DFT results

Formula & Space group & Theory & Result \\
\hline
Cs$_2$Ba$_2$V$_3$F$_{12}$ & P$\bar{3}$m1 & r2SCAN+U & volume 15.8 Å³/atom \\
YFe$_4$Pt$_2$ & P4$_2$/mnm & DFT (r2SCAN) & heat of formation -0.42 eV atom⁻¹ \\
Ba$_3$Ir$_2$O$_9$ & R$\bar{3}$m & r2SCAN+rVV10 & maximum local moment m$_{max}$ 0.91 μ_B; saturation magnetic polarisation J$_s$ 0.00 T; E(lowest non-FM order) − E(FM) -148 meV per magnetic atom \\
La$_2$ThO$_3$I$_3$ & C2/m & r2SCAN+rVV10 & heat of formation -2.93 eV atom⁻¹ \\